Computed values

r2SCAN+rVV10 predicts that a surface O atom (bonded to Ir, and to Si of the adsorbate; 0.9 Å above the adsorbate-free surface's top heavy atom) beside reacted SiH(NMe2)3 (rearranged) on Ir(111) with one fcc-bound O atom per four top-layer Ir atoms (2×2 periodicity) (coverage 0.98 per nm²) (remark: other products may be lower) has an oxygen–iridium bond length of 2.06 Å and a distance from surface O to the bonded Si atom of the adsorbate of 1.57 Å.